DFT results

| Crystal | Space group | System | Functional | Formation energy E<sub>f</sub> [eV] |
|---|---|---|---|---|
| Cd<sub>5</sub>Zn<sub>2</sub>Se<sub>3</sub>Te<sub>4</sub> | R3m, #160 | neutral Zn-site vacancy (VZn) (next to 1 Se and 3 Te), 42-atom cell, from the pure elements | r2SCAN meta-GGA | 3.0 |
| Mg<sub>3</sub>Zn<sub>3</sub>S<sub>4</sub>Se<sub>2</sub> | Cm, #8 | neutral Zn-site vacancy (VZn) (site 2 of 3), 36-atom cell, from the pure elements | r²SCAN+rVV10 | 4.1 |